{"formula": "K2NiF4-type dicalcium silicate", "sg": "I4/mmm", "case": "Pd(Ca) defect, 10% Pd substitution", "xc": "PBEsol+SOC", "net spin magnetic moment per cell [Bohr magnetons]": 1.982, "maximum spin magnetic moment on a single atom [Bohr magnetons]": 1.198, "magnitude of the largest atomic orbital magnetic moment [Bohr magnetons]": 0.224}